rhombohedral Sb2Te3, Au replacing Sb by DD-RSH-CAM (remark: this charge state isn't settled) -> shortest Au–Te bond length, q = -2 2.68 angstrom, magnitude of the Au displacement from its lattice site for defect charge -2 1.23 angstrom